compound & method & energy needed to transfer an electron from one ion to another, normalized by its orbitals' broadening from hopping \\
\hline
perovskite SrVO$_3$ & DFT (PBEsol) & 0.91 \\